According to HSE06, tantalum on the aluminum site near the interface of a-Al2O3 on a-InGa3Zn2O8 (at a depth of 0.1 Å in amorphous InGa3Zn2O8 from interface 1, 5-fold coordinated by O) (remark: one site in one model; shallow levels aren't counted) has a stable defect charge from VBM to CBM of amorphous InGa3Zn2O8 of 2 e. At the r2SCAN molecular dynamics level, one impact of a neutral 5 eV O atom on bare (100)-oriented TiN surface (normal incidence, aimed 0.1 Å from the highest Ti atom, along a line passing 0.10 Å from Ti 0.2 Å below the top and 0.10 Å from N 2.2 Å below the top, slab at 0 K, depths measured down from the host's highest atom, negative above it) (remark: the total energy wasn't well conserved; one trajectory, not a mean) shows a slab KE at t = 1.1 fs of 0.00 eV, a slab KE at t = 8.7 fs of 0.14 eV, a slab KE at t = 15.4 fs of 0.75 eV, a slab KE at t = 22.5 fs of 0.70 eV, a slab KE at t = 25.3 fs of 2.94 eV and a slab KE at t = 33.6 fs of 1.89 eV.